DFT results

MgCdSTe [P3m1, #156] (uniaxial strain ε = +0.5% along [0001]) was studied in optPBE-vdW, where its average volume per atom equals 30 Å³/atom.